DFT results

compound & case & method & remark & result \\
\hline
(001)-(2×1) surface of Si, clean away from the reaction site & reaction Ga(CH3)2* → GaCH3* + CH3* (decomposition of an adsorbed fragment; the group's CH3 moves to a surface Si atom that is three or more bonds from its site, and its Ga atom bonds to a surface Si atom that is two bonds from its site) at the two atoms of one dimer (Si-Ga(CH3)2 and Si-CH3), A = 2.36 nm² per surface cell & RPBE//r2SCAN+rVV10 & not checked against measurements; a state with two lone dangling bonds may have a lower, spin-polarized form & reaction energy -0.81 eV \\
surface reaction CCHCHC_ads → CHCHC_ads + C$_{ads}$ over Ir(111) & - & RPBE//rev-vdW-DF2 & not checked against measurements & reaction energy at infinite separation of the adsorbed species 0.57 eV \\
scission of HCHO* into CH$_2$* and O* on Si-terminated MnP-type RhSi(011) (cell axes ordered b < a < c) & - & rev-vdW-DF2 & not checked against measurements & reaction energy at infinite separation of the adsorbed species 0.35 eV \\
reaction tmeda* → CH3N(CH3)CH2CHN(CH3)CH3* + H* on Si-terminated CoSi2(111) & tmeda: tetramethylethylenediamine & rev-vdW-DF2 & not checked against measurements & reaction energy at infinite separation of the adsorbed species 0.04 eV \\
bare TiN(100) & reaction EtOH → C2H5O* + H* (by C-H scission, with the H going to the surface's N; EtOH = ethanol), 1.16 nm² cell & r2SCAN+rVV10 & not checked against measurements & ΔE$_r$ for forming the adsorbed products from the non-interacting reactants 0.15 eV \\
OH-terminated amorphous Al$_2$O$_3$ (7.2 OH nm⁻²) & reaction Mo(C6H6)2 → Mo(C6H6)* + C6H6 at a full inhibitor layer of (dimethylamino)trimethylsilane (bound by SiMe3(NMe2) + H* → SiC3H9* + C2H7N; 2.7 per nm²), less one molecule per cell,, A = 1.11 nm² per cell & HSE06-D3(BJ)//r2SCAN+rVV10 & not checked against measurements; a structure isn't fully relaxed; one patch of a glass that a learned potential made; the slab has a lower form & energy of the separated products relative to the separated reactants 1.24 eV \\
the reaction Mo(OH)* → Mo* + OH* on Mo(321) & - & optB88-vdW//rev-vdW-DF2 & this method puts whole depositions too far uphill & reaction energy at infinite separation of the adsorbed species -0.22 eV \\
α-cristobalite SiO2(101) with 4.9 single silanols per nm² & reaction O-SiH(NMe2)2* → O-SiH2(NMe2)* + MeN=CH2 (β-hydride elimination; following O-H* + SiH(NMe2)3 → O-SiH(NMe2)2* + HNMe2; the grafted Si is bonded to one O of the surface), 1.63 nm² cell & RPBE//r2SCAN+rVV10 & not checked against measurements & reaction energy to the separated products 1.46 eV; ΔE$_{rxn}$ (separated products, best site found) 1.26 eV; surface reaction energy excluding product desorption 1.27 eV; desorption energy of the gaseous product 0.19 eV \\
bare Cu(111) & reaction MoCl5 → MoCl5* (between the inhibitors) at a full inhibitor layer of acetic acid (bound by AcOH → C2H3O2* + ½ H2; 6.7 per nm²), less one molecule per cell,, 1.48 nm² cell & rev-vdW-DF2//r2SCAN+rVV10 & not checked against measurements; the inhibitors move aside, over an unknown barrier & ΔE$_r$ for forming the adsorbed products from the non-interacting reactants -1.53 eV \\
SiHN(CH$_3$)$_2$* dissociation to N(CH$_3$)$_2$* + SiH* on TaSi$_2$(10$\bar{1}$2)-Si & - & rev-vdW-DF2 & not checked against measurements & reaction energy at infinite separation of the adsorbed species -0.31 eV \\
amorphous HfO2 with 6.7 OH per nm² & reaction OH* + Hhfac → hfac* + H2O (Hhfac = hexafluoroacetylacetone (enol)), 1.19 nm² cell & HSE06-D3(BJ)//r2SCAN+rVV10 & not checked against measurements; one patch of a glass that a learned potential made & ΔE, separated reactants → separated products, annealed surface -0.86 eV \\
bare (0001) face of ruthenium & reaction Ru(tmm)(CO)3 → Ru(tmm)(CO)2* + CO* (Ru(tmm)(CO)3 = tricarbonyl(trimethylenemethane)ruthenium), A = 1.01 nm² per cell & RPBE//r2SCAN+rVV10 & not checked against measurements & reaction energy from the separated reactants to the adsorbed products, with the surface annealed -1.41 eV \\